Computed values

r²SCAN gives CuScP2Se6 monolayer, CuInP2S6 structure type (in a form with the mobile ion in the middle plane, moved towards the other metal, on the polar form's lattice) (remark: not checked against measurements) an energy relative to the polar form of 2.79 meV per 10-atom cell.